Computed values

| formula | case | functional | remark | result |
|---|---|---|---|---|
| first-order saddle point on the gas-phase ligand-exchange pathway from SiBr₄ + AlH₃ to SiHBr₃ + AlH₂Br | 2-step reaction in the singlet state, step 2 | ωB97X-D3(BJ) | - | silicon–bromine distance for the bond that the reaction cleaves 2.54 Å; Mayer bond order (MBO) of the Si–Br bond cleaved during the reaction 0.62; aluminum–hydrogen distance for the bond that the reaction cleaves 1.72 Å; Mayer bond order (MBO) of the Al–H bond cleaved during the reaction 0.35; Si-H bond distance (bond that forms during the reaction) 1.58 Å; silicon-hydrogen bond order from Mayer analysis for the bond that the reaction forms 0.58 |
| an isolated pair of neutral He and Mg atoms | lowest electronic state found, head-on collision, by centre-of-mass energy | scalar-relativistic r2SCAN | not checked against measurements | closest-approach distance at 1 eV 1.824 Å; closest-approach distance at 3 eV 1.359 Å; closest-approach distance at 10 eV 1.022 Å; closest-approach distance at 30 eV 0.768 Å; closest-approach distance at 100 eV 0.4962 Å; closest-approach distance at 300 eV 0.2864 Å |
| clean Cu(111) compared with amorphous HfO₂ with an OH density of 6.7 nm⁻² | initial uptake of tetrakis(tert-butoxo)hafnium after the inhibitor pyridine (100 Pa; a layer with a one-molecule gap in each cell wherever it stays), precursor supplied at 10 Pa | transition-state theory on r2SCAN+rVV10 (no better than guessing on published processes) | this method missed its lab check on sticking probabilities; first steps on ideal surfaces, not a film's selectivity; one patch of a glass that a learned potential made; this approach missed its lab check on selectivity; uptake on Cu(111) is rough | log10[uptake rate on Cu(111) / uptake rate on HfO₂] at 150 °C -17.1; log10[uptake rate on Cu(111) / uptake rate on HfO₂] at 250 °C -15.7 |
| step MoF* + H* ⟶ HF* + Mo* on the Mo(110) slab | - | harmonic transition-state theory on rev-vdW-DF2 | this method missed its lab check on barriers; the saddle is only one stage's, and another may be higher; DFT didn't follow the whole path | 200 °C forward rate constant per site at unit coverages, log10(k/s⁻¹) -6.8; 300 °C forward rate constant per site at unit coverages, log10(k/s⁻¹) -3.2; 400 °C forward rate constant per site at unit coverages, log10(k/s⁻¹) -0.6; lg(k_rev/s⁻¹) at 300 °C, site-normalised, unit coverages 12.4 |